Simulation summary

r²SCAN run on GaAs in F-43m, no. 216, under equibiaxial tensile strain in the (111) plane, relaxed along the normal finished: length of the most stretched Ga–As bond at 0% biaxial strain = 2.455 angstrom, length of the most stretched Ga–As bond at 0.8% biaxial strain = 2.469 angstrom, length of the most stretched Ga–As bond at 2% biaxial strain = 2.489 angstrom, length of the most stretched Ga–As bond at 4% biaxial strain = 2.526 angstrom, length of the most stretched Ga–As bond at 6% biaxial strain = 2.563 angstrom, length of the most stretched Ga–As bond at 8% biaxial strain = 2.601 angstrom